Ru3ReY2 (P63/mmc, #194) by anisotropic Eliashberg theory in PBEsol → superconducting temperature by anisotropic Eliashberg theory 7.9 K
Ti2CH (R-3m, #166) by PBE → volume 10.0 Å³ per atom
PbI2 (R3m) by r2SCAN+rVV10 → computed band gap 2.48 eV [experiment: PbI2 (hexagonal, P-3m1): band gap 2.32 eV (298 K)]
ZrGa2MgN4 (R3m, #160) by r2SCAN+rVV10 → volume 12.0 Å³ per atom